Simulation summary

* AlIn5N6 (space group P31m): DFT (PBE) density 6.311 g cm⁻³, mean distance to the closest neighbouring atom 2.063 Å, unit cell dimension a 6.065 Å, c 5.659 Å, mean bond length between the In site and its 4 nearest neighbours 2.185 Å
* Li4Tl2CTe (space group R-3m): DFT (PBE) density 6.033 g cm⁻³, mean distance to the closest neighbouring atom 2.736 Å, unit cell dimension a 4.465 Å, c 27.55 Å, mean bond length between the Te site and its 8 nearest neighbours 2.790 Å
* Zr3ScN (space group Cmcm): DFT (PBE) density 5.715 g cm⁻³, mean distance to the closest neighbouring atom 2.397 Å, unit cell dimension a 3.250 Å, lattice constant b 12.38 Å, c 9.612 Å, mean bond length between the Sc site and its 8 nearest neighbours 3.178 Å
* SnO2 (space group P3_121): DFT (PBEsol) density 5.071 g cm⁻³, mean distance to the closest neighbouring atom 1.960 Å, unit cell dimension a 5.225 Å, c 6.262 Å, minimum Sn–neighbor distance d_min 1.960 Å [measured: SnO2 (cassiterite, P42/mnm): density 6.99 g/cm³ (gem-quality mineral)]
* Ti3TaO8 (space group Immm): DFT (PBEsol) density 5.814 g cm⁻³, mean distance to the closest neighbouring atom 1.970 Å, unit cell dimension a 5.951 Å, lattice constant b 6.563 Å, c 6.618 Å, mean bond length between the Ta site and its 6 nearest neighbours 1.990 Å
* AgSn (space group P-6m2): DFT (PBEsol) density 8.794 g cm⁻³, mean distance to the closest neighbouring atom 2.957 Å, unit cell dimension a 3.308 Å, c 4.515 Å, mean bond length between the Sn site and its 12 nearest neighbours 3.132 Å
* PbSi2CGe2 (space group P3m1): DFT (PBEsol) density 6.408 g cm⁻³, mean distance to the closest neighbouring atom 2.275 Å, unit cell dimension a 3.206 Å, c 12.24 Å, mean bond length between the Pb site and its 10 nearest neighbours 3.206 Å
* Sc2BiAlO6 (space group P-6m2): r2SCAN meta-GGA density 5.440 g cm⁻³, mean distance to the closest neighbouring atom 2.035 Å, unit cell dimension a 3.548 Å, c 11.81 Å, mean bond length between the Bi site and its 5 nearest neighbours 2.183 Å